First-principles data

α-SnO, two-dimensional (2D) nanosheet, 4 monolayers | r2SCAN meta-GGA | ionization energy 4.33 eV; vs measured: SnO (P4/nmm): ionisation energy = 4.65 eV (film, p-type, measured in air, photoelectron spectroscopy in air)